Calculated properties

| Compound | Space group | System | Functional | Result |
|---|---|---|---|---|
| Sn<sub>3</sub>Te<sub>2</sub>Se | P-3m1 | (10-10) facet, Sn (out of SnTe) termination above Te (out of SnTe) and SnSe | r²SCAN+rVV10 | surface energy per unit area 0.39 J/m^2 |
| GaTi<sub>4</sub>S<sub>8</sub> | F-43m | (111) facet, Ga termination above 4 S and, on the other side, Ti termination above 3 S | r2SCAN | γ<sub>avg</sub> 0.63 J/m^2; average isotropic surface stress (positive = tensile) -0.1 N/m |